{"compound": "the intermediate in the aqueous cleavage of the Al-As bond of AlCl2(H2O)-AsH2 (a cluster model of AlAs) by HBr", "system": "3 further explicit waters, etchant at 1 mol/L, its parts already together, direct path with no adduct; at this point: with the bond whole and no new group other than water on the metal", "method": "ωB97M-V/SMD//B3LYP-D4", "Wiberg bond index (WBI) for the Al-As bond to the departing group": 0.47, "charge of the central Al in Knizia's intrinsic atomic orbital scheme [e]": 1.09, "q_IAO(leaving As) [e]": 0.29}